Simulation summary

formula  case  theory  remark  energy of the transition state less that on the clean surface, both relative to the gas [eV]
surface reaction SiH3CH3* → SiH2CH3* + H* on CoSi (100), Co/Si-terminated, carrying 1.9 EtCp per nm² beforehand  in-plane cell area 1.56 nm²  optB88-vdW//rev-vdW-DF2  the same calculation in rev-vdW-DF2 missed its lab check on clean surfaces' barriers; the clean surface's cell may differ in width  -0.07
reaction Ru(acac)2(CO)2* → Ru(CH3C(O)CC(CH3)O)(acac)(CO)2* + H* on Al-terminated RuAl(100) precovered with 2.5 CH3 per nm²  1.61 nm² cell, acac: acetylacetonate  rev-vdW-DF2  this method missed its lab check on clean surfaces' barriers; the barrier may be far too high, as the path may not begin at the reactant's lowest pose; the clean surface was searched harder than the layer  0.26